| Crystal | Symmetry | System | Theory | Remark | Result |
|---|---|---|---|---|---|
| pristine surface of amorphous Al2O3 | - | surface O atom (bonded to 3 Al; 1.3 Å below the adsorbate-free surface's top heavy atom) beside intact adsorbed PH3, coverage 0.90 per nm² | r2SCAN on r2SCAN+rVV10 geometries | one small patch, and a learned potential made the glass | atoms-in-molecules (AIM) charge on O in the ground state -1.65 e; O Bader charge (core-hole state, incl. hole charge) -0.93 e |
| a-SiO2 with 4.1 surface OH sites per nm² | - | band of the Si-O stretch of OH bonded to Hf and Si (one mode per cell) at the reacting site after the step O-H* + (O)2Hf(NEtMe)2* → (O)3Hf(NEtMe)* + HNEtMe (earlier: Hf(NEtMe)4 binds at O-H and loses NEtMe as HNEtMe, then the grafted group loses NEtMe as HNEtMe to another O-H), 1.5 nm² cell | GGA-PBEsol | such values missed their lab check in r2SCAN+rVV10; one small patch, and a learned potential made the glass; the product may have lower forms | wave number (harmonic) 842 cm-1 |
| gas-phase ion-pair formation e⁻ + AsMe2(NEtMe) → AsMe2⁻ + NEtMe⁺ (rearranged) + e⁻ | - | - | PBE0-D3(BJ)//ωB97X-D3(BJ) | not checked against measurements | thermodynamic energy threshold E_thr at 0 K 6.98 eV |
| hydroxylated rutile SnO2(110) at terminal and bridging OH coverages of 4.7 and 4.7 per nm² | - | reaction OH* + MeOH → OMe* + H2O (surface group's replacement), 1.29 nm² cell | r2SCAN+rVV10 | not checked against measurements; sensitive to the slab's thickness | reactant adsorption energy (negative if bound) -0.67 eV; reaction energy after desorption of the gaseous product, relative to the separated reactants 0.02 eV |
| adsorbed iron cluster of 2 atoms on single-layer MoTe2 | - | lowest form found, unreacted with the surface | HSE06+D3(BJ)//r2SCAN+rVV10 | the same calculation in r2SCAN+rVV10 missed its lab check; an atom lies within the surface; includes the cost of raising sunken adatoms to the surface; rests on an intact structure that is metastable against reacting with the surface | E_b = [n E_adatom/slab − E_cluster/slab − (n − 1) E_slab]/n -0.92 eV; adatom detachment energy (one atom, final state an isolated adatom) -1.84 eV |
| the reaction Ru(chd)(CO)3* → Ru(CO)3* + chd* on Ru(0001) precovered with 7.5 CO per nm² | - | 1.59 nm² cell, chd: 1,3-cyclohexadiene | harmonic transition-state theory on optB88-vdW//rev-vdW-DF2 | the same calculation in rev-vdW-DF2 missed its lab check on clean surfaces' barriers; the barrier may be too high, as the path starts above the reactants' lowest state; the path may rise further; only an estimate, as no saddle converged; may be too fast, as any rise to the separated fragments isn't counted | log₁₀ of the forward rate constant k_f (s⁻¹) at 200 °C -12.8; log₁₀ of the forward rate constant k_f (s⁻¹) at 300 °C -8.2; log₁₀ of the forward rate constant k_f (s⁻¹) at 400 °C -4.9; log10 of the reactive sticking coefficient at 300 °C, neglecting site blocking by the layer -3.2 |
| aqueous-phase Si–As bond cleavage of SiF3–AsH2 by the OH⁻ anion (cluster model of Si doped with As) | - | 3 further explicit waters, etchant at 1 mol/L, associative path | LC-ωPBE-D3(BJ)/SMD//B3LYP-D4 | this method missed its lab check; in ωB97M-V/SMD it lies below a neighboring minimum, so is no barrier from that side | ΔG‡ for H transfer via TS3 measured from the separated reactants at 25 °C -21.5 kJ/mol; Gibbs free energy change at 25 °C from the separated reactants to transition state 4 (H-transfer step) -14.9 kJ/mol |
| zincblende Si0.5Ge0.5 | F-43m, #216 | complex formed by a boron substitutional on germanium and a germanium vacancy defect, an ordered alloy, net spin 0 μB at charge -1 and 1 μB at charge -2, in a metastable form at charge -1 | r²SCAN | the same atoms are lower as another defect; the spin is unsure; the pair isn't bound at some charges; other motions may carry the capture; such barriers missed their lab check, and real ones can be far lower | E_b (Marcus), electron capture, q = -1 0.09 eV; ΔE_b for h⁺ capture (Marcus), initial charge state -2 0.21 eV |
| adsorbate-free Si(100) with buckled Si-Si dimers in a p(2×2) arrangement | - | N atom (in C2H6N; bonded to 2 C, and to Si of the surface) of the adsorbed product of the step Ti(NMe2)4 → Ti(NMe2)3* + NMe2*, coverage 0.85 per nm² | r2SCAN ΔSCF on r2SCAN+rVV10 geometries | not checked against measurements; the product may have lower forms | N 1s binding energy shift relative to N bonded to 2 C and Ti in gas-phase TDMAT 0.50 eV; initial-state part of the N 1s shift (relative to N bonded to 2 C and Ti in gaseous Ti(NMe2)4) 1.80 eV; final-state (screening) part of the N 1s shift (relative to N bonded to 2 C and Ti in gaseous Ti(NMe2)4) -1.30 eV |
| amorphous HfO2 surface with 6.7 OH per square nanometre | - | recoil ejection of Hf(OH) from the surface, kick along the outward normal to the group Hf(OH) as a whole, which has 5 Hf-O bonds to the surface and whose Hf lies 3.64 Å below the highest atom, 1.19 nm² cell at 0 K | r2SCAN molecular dynamics | not checked against measurements; a learned potential made the glass | estimated outward kinetic energy E_k retained by HfO(OH)3 after ejection by a recoil of 24.37 eV 2.84 eV; estimated outward kinetic energy E_k retained by HfO(OH)3 after ejection by a recoil of 28.14 eV 5.80 eV |
| cleavage of Si2H6* to 2 SiH3* on Si-terminated NiSi2(111) at 7.8 CO nm⁻² precoverage | - | 1.15 nm² cell | optB88-vdW//rev-vdW-DF2 | the same calculation in rev-vdW-DF2 missed its lab check on clean surfaces' barriers; the surface itself rearranges; the layer rearranges into a lower form than its reference; the layer has a lower arrangement that the search missed; counts from the reactant's rearranged layer; the top may be too high, as its layer is in a higher form than the reactant's; the layer is metastable | forward activation barrier from the adsorbed reactant 1.43 eV |
| lanthanum-doped HfO2/SiO2 on (001) silicon | - | Hf atom (bonded to 5 O at 1.93 to 2.18 Å; 0.7 Å into the amorphous HfO2 from the SiO2/HfO2 interface nearest the channel's upper face) in a stack | PBEsol ΔSCF on HSE06 geometries | atoms' shifts narrowly missed their lab check; one small model of the interface; a final state kept from drawing electrons into an empty level; the frozen core made Hf's shifts 21% too large in test molecules | Hf 4f CLS vs. mean BE inside a-HfO2 0.23 eV; initial-state shift ΔE_B of the Hf 4f level relative to its mean in the interior of the amorphous HfO2 0.01 eV; final-state contribution to the Hf 4f core-level shift relative to the mean line inside the amorphous HfO2 0.22 eV |
| bare Ge(001)-2×1 surface | - | reaction SbH3(g) → SbH2* + H* (dissociative adsorption; SbH2 goes to the Ge atom and H to the Sn atom) at the two atoms of one dimer (bare Ge and bare Sn), 2.56 nm² cell | rev-vdW-DF2//r2SCAN+rVV10 | not checked against measurements | reactant adsorption energy (negative if bound) -0.65 eV; E(product) − E(separated reactants) -1.24 eV |
| amorphous 3:2:1 indium-gallium-zinc oxide | - | O atom (bonded to 3 In and 1 Zn; 3.25 Å from the defect) at interstitial H (charge +1; as a hydroxyl; nearest metals Ga at 2.4 Å, Zn at 2.7 Å, In at 2.7 Å, Ga at 2.8 Å and In at 3.2 Å) | LAK on r2SCAN geometries | such values missed their lab check; a learned potential made the glass; the sign means little, as η is near 1 | oxygen-17 quadrupolar coupling C_Q -2.32 MHz |
| In2O3 (Ia-3) with I on 1.04% of the O sites (4.8×10²⁰ cm⁻³) | - | periodic array of neutral dopants, at the undoped r2SCAN lattice, no spin-orbit coupling | LAK on r2SCAN geometries | not checked against measurements | computed lowest in-gap IB mean energy, E − E_VBM 0.07 eV; computed onset of the lowest impurity band in the gap relative to E_VBM 0.06 eV; computed upper edge of the lowest impurity band in the forbidden gap relative to the valence-band top 0.090 eV; fractional occupation of the lowest impurity band within the gap 100 %; I weight of the lowest impurity band in the band gap 16 %; fraction on the neighbours of I of the lowest impurity band in the gap 3 % |
| β-Si3N4(10-10) functionalized with NH2 at 4.5/nm² and NH at 4.5/nm² | - | band of the antisymmetric N-C stretch of CH3 bonded to N (3 modes per cell) at the reacting site after the step N-H* + Hf(NMe2)4 → N-Hf(NMe2)3* + HNMe2, 1.3 nm² cell | r2SCAN+rVV10 | such values missed their lab check in r2SCAN+rVV10; the product may have lower forms | harmonic vibrational frequency of the band's lowest mode 1169 cm-1; position of the band's highest-lying mode in the harmonic approximation 1179 cm-1 |